Calculated properties

Q: What does r2SCAN on r2SCAN+rVV10 geometries give for substitutional Y_Hf defect at the (010) 180° domain wall of Pca2_1 Hf0.5Zr0.5O2 (tetragonal pattern kept, polar layers in register, cations ordered in planes alternating along c, -1% biaxial strain across the polar axis, charge -1, defect at (0, 0, 0) of the non-polar parent cell, one defect per 53 Å² of wall, wall moving with O staying in its cation tetrahedron) (remark: not checked against measurements)?
A: The barrier to domain-wall motion in the defect-free reference, same wall area is 0.116 eV.

Q: What does PBEsol on r2SCAN+rVV10 geometries give for La substituting for Hf paired with an O vacancy at the 180° domain wall on (100) in polar orthorhombic (Pca2₁) HfO2 (reversed-tetragonal wall with registered polar layers, Q = +1, defect parts at (0, 0, 0) and (-0.25, -0.25, 0.25) in the non-polar parent's cell, O on a 3-fold site, one defect per 51 Å² of domain wall, DW motion with oxygen crossing the cation layer) (remark: not checked against measurements)?
A: The barrier to domain-wall motion in the defect-free reference, same wall area is 0.103 eV.

Task: estimate the LDA on r2SCAN+rVV10 geometries result for Mg on the Ga site at the 180° domain boundary on the (11-20) plane in wurtzite GaN ((11-20) armchair IDB, defect in the -1 charge state, 114 Å² of wall per defect, wall constrained to stay flat while moving) (remark: not checked against measurements).
Answer: barrier to domain-wall motion in the defect-free reference, same wall area 2.277 eV

Q: What does HSE06 on r2SCAN+rVV10 geometries give for Na on the Zn site at the 180° domain boundary on the (21-30) plane in wurtzite ZnO (kinked IDB*, kink spacing 2½ cells, migrating by kink motion, charge state -1, one defect per 89 Å² of wall) (remark: not checked against measurements)?
A: The barrier to domain-wall motion in the defect-free reference, same wall area is 0.486 eV.

Q: What does LDA on r2SCAN+rVV10 geometries give for substitutional P_Hf defect at the (010) 180° domain wall of Pca2_1 Hf0.5Zr0.5O2 (Pbca-type DW (tetragonal-mode reversal, no polar-layer shift), alternating (001) cation planes, charge state +1, defect site (0, 0, 0) of the nonpolar parent, 53 Å² of DW per defect, DW migration with O crossing the cation plane) (remark: not checked against measurements)?
A: The barrier to domain-wall motion in the defect-free reference, same wall area is 0.766 eV.